First-principles data

At the r²SCAN level, Sn2OF5 (C2) shows a crystallographic density Dx of 4.51 g cm⁻³, an E_compound − E_competing phases of 163 meV per atom, a cohesive energy of the solid of 4.05 eV/atom and a density of states at the Fermi energy of 0.14 per eV per atom.

At the r²SCAN level, CN₂Na₇ (C2/m) shows a crystallographic density Dx of 1.36 g cm⁻³, an E_compound − E_competing phases of 34 meV per atom, a cohesive energy of the solid of 2.73 eV/atom and a density of states at the Fermi energy of 0.22 per eV per atom.

At the r²SCAN level, LiC6 (P63/mmc) shows a crystallographic density Dx of 2.22 g cm⁻³, an E_compound − E_competing phases of 5 meV per atom, a cohesive energy of the solid of 6.78 eV/atom and a density of states at the Fermi energy of 0.16 per eV per atom.

At the r²SCAN+D4 level, Bi₂GeS₄ (R3̄m) shows a crystallographic density Dx of 5.96 g cm⁻³ and an E_compound − E_competing phases of 70 meV per atom.

At the LDA level, scandium titanium oxide (Sc₄TiO₈) (Amm2) shows a crystallographic density Dx of 3.70 g cm⁻³ and an E_compound − E_competing phases of 29 meV per atom.

At the r²SCAN+U level, Ag₂FeMn₃Ni₂O₂₄P₆Pd₂ (C2) shows a crystallographic density Dx of 4.83 g cm⁻³ and an E_compound − E_competing phases of 23 meV per atom.

At the r²SCAN+U level, copper tantalum oxide (Cu₂Ta₄O₁₁) (P2₁) shows a crystallographic density Dx of 8.13 g cm⁻³ and an E_compound − E_competing phases of 47 meV per atom.

According to r²SCAN, CdO₁₈Sn₂Ti₃W₃ (P1̄) has a crystallographic density Dx of 6.72 g cm⁻³ and a cohesive energy of the solid of 6.01 eV/atom.

According to r²SCAN+rVV10, titanium molybdenum telluride (TiMo₂Te₆) (C2/m) has a crystallographic density Dx of 6.94 g cm⁻³, a cohesive energy of the solid of 3.93 eV/atom and a density of states at the Fermi energy of 0.352 per eV per atom.

According to rev-vdW-DF2, ZrMo2O8 (C2/m) has a crystallographic density Dx of 3.89 g cm⁻³ and an E_compound − E_competing phases of 14 meV per atom. In experiments on ZrMo2O8 (phase not stated), the density is 3.9 g/cm³.

At the r²SCAN level, cesium chromium telluride (Cs₂Cr₂Te₃) (P1̄) shows a crystallographic density Dx of 4.35 g cm⁻³, an E_compound − E_competing phases of 58 meV per atom and a cohesive energy of the solid of 2.90 eV/atom.

At the GGA-PBEsol level, Ni3ZnAlGe5 (Immm) shows a crystallographic density Dx of 7.17 g cm⁻³, an E_compound − E_competing phases of 62 meV per atom and a density of states at the Fermi energy of 0.34 per eV per atom.